Calculated properties

r2SCAN+U+rVV10 predicts that tetragonal Li$_{4}$Fe$_{3}$GaO$_{8}$ (lithium iron gallium oxide) (#115) (elements: Fe and Li) has a ΔE for the lowest-energy Fe↔Li site swap of 0.86 eV.